Computed values

| Compound | Case | Method | Result |
|---|---|---|---|
| the second intermediate in the aqueous cleavage of the Ge-O bond of Ge(OH)F2-OGe(OH)3 (a cluster model of GeO2) by HF2⁻ | 3 further explicit waters, etchant at 1 mol/L, associative path; at this point: adduct | B3LYP-D4/C-PCM | Ge–O distance to the leaving group 1.880 Å |
| clean (110) surface of tungsten | MoCl5 adsorbed on a full inhibitor layer of (dimethylamino)trimethylsilane (bound by SiMe3(NMe2) → SiC5H14N* + ½ H2; 2.0 per nm²), less one molecule per cell,, cell footprint 1.48 nm² | r²SCAN+rVV10 | minimum Cl(molecule)–W(surface) distance 2.44 Å; minimum Mo(molecule)–W(surface) distance 2.66 Å; Mo height of the precursor above the pristine layer's top heavy atom -2.6 Å; Bader charge of the adsorbate -1.93 e |